Simulation summary

the reaction SiF3I* → SiF2I* + F* on Si-terminated MnP-type RhSi(011) (axes b < a < c); rev-vdW-DF2 (remark: not checked against measurements); ΔE<sub>r</sub> (each adsorbed species calculated separately) -1.28 eV
monolayer MoS2, after adsorbing 8.6 O per nm², reaction 1/2 O2(g) → O(surface), 1.40 nm² cell; rev-vdW-DF2//r²SCAN+rVV10 (remark: not checked against measurements; a rebuilt layer, which a real surface needn't reach); mean reaction energy between zero coverage and this coverage -1.18 eV; coverage-averaged reaction energy, 5.7 nm⁻² → this coverage -1.43 eV
tetragonal (P42/nmc) Hf<sub>0.5</sub>Zr<sub>0.5</sub>O<sub>2</sub> doped with 6.25 at.% Ti (cation basis), Hf<sub>15</sub>Zr<sub>15</sub>Ti<sub>2</sub>O<sub>64</sub> SQS supercell, one configuration, matched to the polar phase's (111) plane at 0% biaxial strain, own lowest-energy orientation; DFT (r2SCAN) (remark: not checked against measurements); pseudocubic lattice parameter, shortest axis 5.077 angstrom; intermediate edge length of the pseudocubic cell 5.094 angstrom; maximum pseudocubic lattice parameter 5.235 angstrom
the reaction Rh(CO)2* → Rh(CO)* + CO* on Al/Rh-terminated RhAl(110); optB88-vdW//rev-vdW-DF2 (remark: this method puts whole depositions too far uphill); ΔE<sub>r</sub> (each adsorbed species calculated separately) 0.32 eV
pristine surface of amorphous InGaZnO<sub>4</sub>, C atom (in CH3Al; bonded to 3 H and Al) of the adsorbed product of the step AlMe2* → AlMe* + Me* (earlier: AlMe3 monomer dissociates at its bond to Me), coverage = 0.86/nm2; r²SCAN on r²SCAN+rVV10 geometries (remark: one small patch, and a learned potential made the glass; the product may have lower forms); C Bader charge (ground state) -0.79 e; atoms-in-molecules (AIM) charge on C with the core vacancy present and its charge counted -1.42 e; gain in QTAIM electron population of the adsorbate due to the core hole (exaggerates the charge transfer) 0.16
amorphous HfO<sub>2</sub> with 6.7×10¹⁴ OH/cm², reaction Ru(tmm)(CO)3 → Ru(tmm)(CO)2* + CO (Ru(tmm)(CO)3 = tricarbonyl(trimethylenemethane)ruthenium) at a full inhibitor layer of 3-hexyne (bound by hexyne + H* → C6H11*; 2.5 per nm²), less one molecule per cell,, cell footprint 1.19 nm², gas pressure set to 10 Pa; transition-state theory on ωB97M-V//r²SCAN+rVV10 (remark: not checked against measurements; one patch of a glass that a learned potential made; with estimated vibrations); log10 of net reaction events per site per second at 150 °C, disregarding competing reactions -12.2; log10 of net reaction events per site per second at 250 °C, disregarding competing reactions -9.9; log10 of net reaction events per site per second at 350 °C, disregarding competing reactions -8.4
α-cristobalite SiO2(101) with 4.9 single silanols per nm², reaction O-SiH2I* + NH2 → O-SiHI* + NH3 (hydrogen abstraction by a radical; following O-H* + SiH2I2 → O-SiH2I* + HI; the grafted Si is bonded to one O of the surface), 1.63 nm² cell; r²SCAN+rVV10 (remark: not checked against measurements; no other adsorption site was searched); E(pre-reaction complex) − E(surface) − E(gas-phase reactant) -0.59 eV
Ge:Ga (Fd-3m, [Ga] = 8.1×10²⁰ cm⁻³, 1.85% of Ge sites), regularly spaced neutral dopants, constrained to the pristine r2SCAN cell, no SO coupling, CBM assigned to the L point; HSE06 on r²SCAN geometries (remark: not checked against measurements); impurity potential seen by holes 0.47 eV from E<sub>V</sub> at a crystal momentum transfer of 0.64 Å⁻¹ (rms matrix element × V<sub>cell</sub>) 22 eV Å³
the reaction CF3C(O)2CHC(CF3)O* → CHC(CF3)O* + CF3C(O)O* on Cu(111); optB88-vdW//rev-vdW-DF2 (remark: the same calculation in rev-vdW-DF2 missed its lab check); forward barrier E<sub>a</sub>,fwd, referenced to the adsorbed reactant 0.75 eV
AlH<sub>2</sub>(N(CH<sub>3</sub>)<sub>2</sub>) surface species on Al-terminated Al<sub>3</sub>Ta(110); detailed balance with unit sticking on rev-vdW-DF2 (remark: this method missed its lab check on binding energies); log10 of the desorption rate constant in s⁻¹ at 200 °C -7.2; log10 of the desorption rate constant in s⁻¹ at 300 °C -2.8; log10 of the desorption rate constant in s⁻¹ at 400 °C 0.3
tungstenite (tungsten disulphide) [P6<sub>3</sub>/mmc], W-site Sb; DD-RSH-CAM (remark: this method missed its lab check on levels); zero-phonon energy for electron capture at a centre of charge 0 1.32 eV; reorganization energy for electron capture by the q = 0 defect 0.06 eV; E<sub>em</sub> (radiative e⁻ capture, initial charge 0) 1.26 eV; emission FWHM at room temperature for electron capture in charge state 0 0.13 eV
the reaction CH3CH2OH* → CH3CH2O* + H* on Ru(0001) precovered with 1.9 (EtCp) per nm², 1.59 nm² cell; optB88-vdW//rev-vdW-DF2 (remark: not checked against measurements); ΔE<sub>r</sub> (each adsorbed species calculated separately) -0.74 eV
gas-phase dissociation AlMe(NH3) → Al(NH3) + CH3; ωB97M-V//ωB97X-D3(BJ) (remark: not checked against measurements; a structure keeps a stray imaginary mode); bond cleavage energy at 0 K 3.06 eV
a single Ru adatom at a close-packed step of Mo(110); DFT (PBEsol); step-foot site energy referenced to the terrace -0.336 eV
HfZrO<sub>4</sub> (hafnium zirconate) [Pc], vacancy–F defect pair (v<sub>Zr</sub>–F<sub>O</sub>), polar orthorhombic phase, Hf and Zr in alternate (001) planes, charge -3, on the O site with 2 Zr at 2.04 to 2.16 Å and 1 Hf at 2.13 Å, atom: F with 1 Hf at 2.11 Å, 1 Zr at 2.19 Å and 2 O at 2.46 to 2.71 Å, part of the defect; r²SCAN ΔSCF (remark: such values missed their lab check, which had only other elements); F 1s core-level shift with respect to F_O in the +1 charge state -1.83 eV; initial-state contribution to the F 1s core-level shift relative to substitutional F on the O site in charge state +1 -1.79 eV; final-state screening term in ΔE<sub>B</sub>(F 1s) relative to F_O(q = +1) -0.04 eV
the gas-phase dissociative ionization e⁻ + C2N2 → NCC + N⁺ + 2 e⁻, parent molecule: cyanogen; B2GP-PLYP-D3(BJ)//ωB97X-D3(BJ) (remark: this method's mean absolute error is over its lab check's limit); reaction threshold energy from thermochemistry at 0 K 23.24 eV